1. tetragonal NbRuSr2O6 (100) in #87, 11.1 Å thick: PBEsol mean NN distance 2.049 angstrom, extent of the slab's atomic coordinates along the surface normal 10.55 angstrom, shortest interatomic contact 1.844 angstrom
2. rhombohedral ScInO3 (11-20) in #161, 8.2 Å thick: PBE mean NN distance 2.058 angstrom, extent of the slab's atomic coordinates along the surface normal 7.403 angstrom, shortest interatomic contact 1.916 angstrom